Task: estimate the r2SCAN ΔSCF result for a Ga atom (neighbours O at 1.86, 1.87, 1.99 and 2.02 Å; H at 1.65 Å; nearest metal Zn at 2.93 Å; 1.65 Å from the defect) at an O vacancy holding one H (charge -1; as H on metal; the missing O was bonded to 3 In and 1 Ga; nearest metals Ga at 2.0 Å, Ga at 2.2 Å, In at 2.3 Å, In at 2.3 Å and In at 2.9 Å) in am-InGaZnO$_{4}$ (remark: not checked against measurements; a learned potential made the glass; metals trap two of the electrons, and in HSE06 such forms are almost never as stable as charge +1; includes a lasting rearrangement of the glass; without the cell's charged background, about 0.2 eV higher per unit of positive charge).
Answer: core-level Ga 2p binding-energy shift (relative to its element's mean in the defect-free film) -0.34 eV

Task: estimate the r2SCAN ΔSCF result for a Ga atom (neighbours O at 1.82, 1.83 and 1.88 Å; H at 1.54 Å; nearest metal Ga at 2.95 Å; 1.54 Å from the defect) at an O vacancy holding one H (charge -1; as H on metal; the missing O was bonded to 1 In and 2 Ga; nearest metals Ga at 1.8 Å, Ga at 1.8 Å, In at 2.1 Å, Ga at 3.6 Å and Ga at 3.6 Å) in amorphous 2:3:1 indium-gallium-zinc oxide (remark: not checked against measurements; a learned potential made the glass; it may ionize in a larger cell; metals trap two of the electrons, and in HSE06 such forms are almost never as stable as charge +1; without the cell's charged background, about 0.2 eV higher per unit of positive charge).
Answer: core-level Ga 2p binding-energy shift (relative to its element's mean in the defect-free film) -0.37 eV

Q: What does r2SCAN ΔSCF give for a Ga atom (with a share of the trapped electrons; neighbours O at 1.90, 1.90, 1.92 and 2.25 Å; nearest metal Ga at 2.48 Å; 1.78 Å from the defect) at an O vacancy (charge 0; the missing O was bonded to 4 Ga; nearest metals Ga at 1.5 Å, Ga at 1.8 Å, Ga at 2.3 Å, Ga at 2.3 Å and Ga at 3.4 Å) in am-Ga$_{2}$O$_{3}$ (remark: not checked against measurements; a learned potential made the glass)?
A: The core-level Ga 2p binding-energy shift (relative to its element's mean in the defect-free film) is -0.62 eV.

Q: What does LAK ΔSCF on r2SCAN geometries give for a Ga atom (neighbours O at 1.85, 1.88, 1.89 and 1.92 Å; nearest metal Zn at 2.77 Å; 2.91 Å from the defect) at an O vacancy (charge +2; the missing O was bonded to 1 In and 2 Ga; nearest metals In at 1.8 Å, Ga at 2.1 Å, Ga at 2.9 Å, Zn at 3.2 Å and Ga at 3.3 Å) in amorphous 1:2:1 indium-gallium-zinc oxide (remark: not checked against measurements; a learned potential made the glass; without the cell's charged background, about 0.2 eV higher per unit of positive charge)?
A: The core-level Ga 2p binding-energy shift (relative to its element's mean in the defect-free film) is 0.17 eV.

Task: estimate the HSE06 ΔSCF on r2SCAN geometries result for a Ga atom (neighbours O at 1.89, 1.96, 1.96 and 1.99 Å; H at 1.62 Å; nearest metal In at 3.21 Å; 1.62 Å from the defect) at an O vacancy holding two H (charge 0; as two H on metals; the missing O was bonded to 3 In and 1 Ga; nearest metals In at 2.2 Å, In at 2.2 Å, In at 2.2 Å, Ga at 2.3 Å and In at 3.1 Å) in amorphous 4:1:1 indium-gallium-zinc oxide (remark: not checked against measurements; a learned potential made the glass).
Answer: core-level Ga 2p binding-energy shift (relative to its element's mean in the defect-free film) -0.33 eV

Task: estimate the PBEsol ΔSCF on HSE06 geometries result for a Ga atom (bonded to 3 N at 1.85 to 1.87 Å; 2.3 Å from the defect's centre; 1.2 Å into the GaN from the interface at the Ga face (0001) of GaN) at a Ga dangling bond (backed by three N) with added H (charge +2; 1.1 Å into the amorphous SiO2 from the interface at the Ga face (0001) of GaN) in a stack of SiO2 on the polar faces of GaN (remark: atoms' shifts narrowly missed their lab check; one small model of the interface; the passivant doesn't stay bonded at the defect; a bond of the stack has broken; the defect has rebonded away from its first site).
Answer: core-level Ga 2p binding-energy shift (relative to the same atom without the defect) 2.03 eV, initial-state part of the Ga 2p shift (relative to the same atom without the defect) 2.11 eV and final-state (screening) part of the Ga 2p shift (relative to the same atom without the defect) -0.08 eV

Q: What does LAK ΔSCF on r2SCAN geometries give for a Ga atom (neighbours O at 1.79, 1.85 and 1.87 Å; H at 1.65 Å; nearest metal Ga at 2.83 Å; 1.65 Å from the defect) at an O vacancy holding two H (charge +2; as one H on metal and a hydroxyl; the missing O was bonded to 1 In and 2 Ga; nearest metals In at 2.0 Å, Ga at 2.2 Å, Ga at 2.2 Å, Ga at 3.2 Å and In at 3.3 Å) in amorphous indium gallium oxide with an atomic In:Ga ratio of 1:1 (remark: not checked against measurements; a learned potential made the glass; the structure isn't a minimum in HSE06; without the cell's charged background, about 0.2 eV higher per unit of positive charge)?
A: The core-level Ga 2p binding-energy shift (relative to its element's mean in the defect-free film) is 0.11 eV.

Task: estimate the HSE06 ΔSCF on r2SCAN geometries result for the F$_\text{i}$–P$_\text{N}$ complex in gallium(III) nitride (charge -1, atom: Ga with 3 N at 1.94 Å and 1 P at 2.15 Å, 2.2 Å from the defect) (remark: such values missed their lab check, which had only other elements).
Answer: core-level Ga 2p binding-energy shift (relative to the perfect crystal) -0.58 eV

Task: estimate the HSE06 ΔSCF on r2SCAN geometries result for a Ga atom (with a share of the trapped electrons; neighbours O at 1.88, 1.91 and 1.91 Å; nearest metal In at 2.60 Å; 4.47 Å from the defect) at interstitial H (charge -1; as a hydroxyl; nearest metals Zn at 2.4 Å, In at 2.7 Å, Ga at 2.7 Å, Zn at 2.7 Å and In at 2.8 Å) in amorphous In-Ga-Zn oxide (In:Ga:Zn = 1:3:2) (remark: not checked against measurements; a learned potential made the glass; metals trap two of the electrons, and in HSE06 such forms are almost never as stable as charge +1; includes a lasting rearrangement of the glass; without the cell's charged background, about 0.2 eV higher per unit of positive charge).
Answer: core-level Ga 2p binding-energy shift (relative to its element's mean in the defect-free film) -0.77 eV

Q: What does HSE06 ΔSCF on r2SCAN geometries give for the nearest metal to an H on metal at an O vacancy holding one H (charge -1; with two electrons trapped on metals) in amorphous Ga-Zn oxide (Ga:Zn = 2:1) (remark: not checked against measurements; a learned potential made the glass; without the cell's charged background, about 0.2 eV higher per unit of positive charge; most sites are probably less stable than at charge +1)?
A: The core-level Ga 2p binding-energy shift (relative to its element's mean in the defect-free film, mean over 4 sites where that is Ga) is -0.43 eV, the core-level Ga 2p binding-energy shift (relative to its element's mean in the defect-free film, lowest of 4 sites where that is Ga) is -0.89 eV and the core-level Ga 2p binding-energy shift (relative to its element's mean in the defect-free film, highest of 4 sites where that is Ga) is 0.00 eV.

Q: What does HSE06 ΔSCF on r2SCAN geometries give for a Ga atom (neighbours O at 1.90, 1.90, 1.97 and 2.09 Å; H at 1.56 Å; nearest metal Ga at 2.92 Å; 1.56 Å from the defect) at interstitial H (charge -1; as H on metal; nearest metals Ga at 1.6 Å, Ga at 2.5 Å, Ga at 2.8 Å, Ga at 3.0 Å and Ga at 3.3 Å) in amorphous gallium zinc oxide with an atomic Ga:Zn ratio of 5:1 (remark: not checked against measurements; a learned potential made the glass; usually not the lowest form at this charge; without the cell's charged background, about 0.2 eV higher per unit of positive charge)?
A: The core-level Ga 2p binding-energy shift (relative to its element's mean in the defect-free film) is -0.70 eV.

Task: estimate the r2SCAN ΔSCF result for a Ga atom (with a share of the trapped electrons; neighbours O at 1.83, 1.92 and 1.92 Å; nearest metal Zn at 2.57 Å; 4.31 Å from the defect) at interstitial H (charge -1; as a hydroxyl; nearest metals Zn at 2.4 Å, Zn at 2.5 Å, In at 2.7 Å, Zn at 2.8 Å and Zn at 3.3 Å) in amorphous In-Ga-Zn oxide (In:Ga:Zn = 1:1:2) (remark: not checked against measurements; a learned potential made the glass; metals trap two of the electrons, and in HSE06 such forms are almost never as stable as charge +1; includes a lasting rearrangement of the glass; without the cell's charged background, about 0.2 eV higher per unit of positive charge).
Answer: core-level Ga 2p binding-energy shift (relative to its element's mean in the defect-free film) -0.51 eV